First-principles data

Mo$_2$C (010)/cubic GaN (110)
functional: r2SCAN+rVV10 with HSE06 band edges
remark: this method failed a lab check: a barrier's change between two metals on one substrate
E$_c$ − E$_F$ at the interface: 0.80 eV
E$_F$ − E$_v$ at the interface: 2.20 eV

Ga$_{0.6}$Ba$_{0.4}$O$_{1.3}$ gate dielectric on GaN
functional: r2SCAN with hybrid band edges
remark: a learned potential made the glass; this method failed a lab check: barrier for electrons
electron injection barrier: 1.448 eV

P63/mmc PdTe(0001) on P-1 CaGe2O5(10-1)
functional: r2SCAN+rVV10 with HSE06 band edges
remark: this method failed a lab check: a barrier's change between two metals on one substrate
E$_c$ − E$_F$ at the interface: 2.25 eV
E$_F$ − E$_v$ at the interface: 2.42 eV

HfRu (100)/monoclinic Al$_2$O$_3$ (100)
functional: r2SCAN+rVV10 with HSE06 band edges
remark: this method failed a lab check: a barrier's change between two metals on one substrate
E$_c$ − E$_F$ at the interface: 1.30 eV
E$_F$ − E$_v$ at the interface: 5.34 eV

SrAg$_5$ (0001)/CaNb$_2$O$_4$ (010)
functional: r2SCAN+rVV10 with HSE06 band edges
remark: this method failed a lab check: a barrier's change between two metals on one substrate
E$_c$ − E$_F$ at the interface: 2.07 eV
E$_F$ − E$_v$ at the interface: 0.02 eV

Sc (0001) on top of CaO (110)
functional: r2SCAN+rVV10 with HSE06 band edges
E$_c$ − E$_F$ at the interface: 1.08 eV

3C-SiC (001)/PtZn interface
functional: r2SCAN with HSE06 band edges
remark: this method failed its lab check
E$_c$ − E$_F$ at the interface: 0.65 eV
E$_F$ − E$_v$ at the interface: 1.58 eV

6H-SiC (0001)/Nb$_3$Ir interface
functional: r2SCAN with HSE06 band edges
remark: this method failed its lab check
E$_c$ − E$_F$ at the interface: 0.99 eV
E$_F$ − E$_v$ at the interface: 1.92 eV

Ti$_2$AlC (0001)/YFeO$_3$ (110)
functional: r2SCAN+rVV10 with HSE06 band edges
remark: this method failed a lab check: a barrier's change between two metals on one substrate
E$_c$ − E$_F$ at the interface: 0.95 eV
E$_F$ − E$_v$ at the interface: 2.68 eV

amorphous Al0.7Y0.3O1.5 on 3C-SiC
functional: r2SCAN with hybrid band edges
remark: a learned potential made the glass; this method failed its lab check
electron injection barrier: 2.552 eV
hole injection barrier: 1.806 eV

Mo$_3$Ga (100)/CdO (100)
functional: r2SCAN+rVV10 with HSE06 band edges
remark: this method failed a lab check: a barrier's change between two metals on one substrate
E$_c$ − E$_F$ at the interface: -0.80 eV
E$_F$ − E$_v$ at the interface: 1.68 eV

VSi2 on c-BN(110)
functional: r2SCAN with HSE06 band edges
remark: this method failed its lab check
E$_c$ − E$_F$ at the interface: 3.09 eV
E$_F$ − E$_v$ at the interface: 2.69 eV

Sn (100)/cubic GeTe (110)
functional: r2SCAN+rVV10 with HSE06 band edges
remark: this method failed a lab check: a barrier's change between two metals on one substrate
E$_c$ − E$_F$ at the interface: 0.29 eV
E$_F$ − E$_v$ at the interface: 0.00 eV

K (110) on top of LaAlO$_3$ (11$\bar{2}$0)
functional: r2SCAN+rVV10 with HSE06 band edges
E$_c$ − E$_F$ at the interface: 0.52 eV

TaN (100) contact to single-layer WSe$_2$
functional: r2SCAN+rVV10 with HSE06 band edges
remark: this method failed a lab check: a barrier's change between two contacts, against spectra
E$_c$ − E$_F$ at the interface: 0.429 eV
E$_F$ − E$_v$ at the interface: 1.321 eV

Rh (001) on top of Bi$_2$O$_3$ (010)
functional: r2SCAN+rVV10 with HSE06 band edges
E$_c$ − E$_F$ at the interface: 1.44 eV

Si (001)/Ca$_5$Ge$_3$ interface
functional: r2SCAN with HSE06 band edges
E$_c$ − E$_F$ at the interface: 0.65 eV
E$_F$ − E$_v$ at the interface: 0.47 eV

monolayer MoSe2 on TiTe2
functional: r2SCAN+rVV10 with HSE06 band edges
remark: this method failed a lab check: a barrier's change between two contacts, against spectra
E$_c$ − E$_F$ at the interface: 1.142 eV
E$_F$ − E$_v$ at the interface: 0.663 eV

Cu2As on GaAs(110)
functional: r2SCAN with HSE06 band edges
remark: this method failed its lab check
E$_c$ − E$_F$ at the interface: 0.78 eV
E$_F$ − E$_v$ at the interface: 0.44 eV

Pmmn CuTe(001) on F-43m BN(110)
functional: r2SCAN+rVV10 with HSE06 band edges
remark: this method failed a lab check: a barrier's change between two metals on one substrate
E$_c$ − E$_F$ at the interface: 2.69 eV
E$_F$ − E$_v$ at the interface: 3.11 eV

NiAl (110)/trigonal GeO$_2$ (10$\bar{1}$1)
functional: r2SCAN+rVV10 with HSE06 band edges
remark: this method failed a lab check: a barrier's change between two metals on one substrate
E$_c$ − E$_F$ at the interface: 0.69 eV
E$_F$ − E$_v$ at the interface: 4.74 eV

TiN (001) on top of Hf-ended SrHfO$_3$ (101)
functional: r2SCAN+rVV10 with HSE06 band edges
E$_c$ − E$_F$ at the interface: 1.65 eV

Si (110)/TaSi$_2$ interface, with interfacial S
functional: r2SCAN with HSE06 band edges
remark: this method failed its lab check
E$_c$ − E$_F$ at the interface: 0.23 eV
E$_F$ − E$_v$ at the interface: 0.89 eV

Ge (110)/NbH$_2$ interface
functional: r2SCAN with HSE06 band edges
remark: this method failed its lab check
E$_c$ − E$_F$ at the interface: 0.52 eV
E$_F$ − E$_v$ at the interface: 0.13 eV

NbSe$_2$ (0001)/CuInO$_2$ (01$\bar{1}$2)
functional: r2SCAN+rVV10 with HSE06 band edges
remark: this method failed a lab check: a barrier's change between two metals on one substrate
E$_c$ − E$_F$ at the interface: 0.78 eV
E$_F$ − E$_v$ at the interface: 0.91 eV

Ta (111) contact to single-layer MoSe$_2$
functional: r2SCAN+rVV10 with HSE06 band edges
remark: this method failed a lab check: a barrier's change between two contacts, against spectra
E$_c$ − E$_F$ at the interface: 0.726 eV
E$_F$ − E$_v$ at the interface: 1.08 eV

Ge (001)/IrGe interface
functional: r2SCAN with HSE06 band edges
E$_c$ − E$_F$ at the interface: 0.70 eV
E$_F$ − E$_v$ at the interface: -0.04 eV

H as an interstitial at the interface of NiSi2(001) on Si(001), 1.69×10¹⁴ per cm²
functional: r²SCAN
remark: another sort of site lies lower; an idealized interface; this method failed its lab check
electron SBH: 0.12 eV
valence-band Schottky barrier: 0.66 eV

NiZn on SiGe(001)
functional: r2SCAN with HSE06 band edges
remark: this method failed its lab check
E$_c$ − E$_F$ at the interface: 0.60 eV
E$_F$ − E$_v$ at the interface: 0.43 eV

LaGe on c-BN(110)
functional: r2SCAN with HSE06 band edges
remark: this method failed its lab check
E$_c$ − E$_F$ at the interface: 2.47 eV
E$_F$ − E$_v$ at the interface: 3.31 eV

β-Ga$_2$O$_3$ (100)/VZn$_3$ interface
functional: r2SCAN with HSE06 band edges
remark: this method failed its lab check
E$_c$ − E$_F$ at the interface: 0.40 eV
E$_F$ − E$_v$ at the interface: 3.78 eV

Sc$_{0.7}$B$_{0.3}$O$_{0.91}$N$_{0.39}$ gate dielectric on GaN
functional: r2SCAN with hybrid band edges
remark: a learned potential made the glass; this method failed a lab check: barrier for electrons
electron injection barrier: 1.813 eV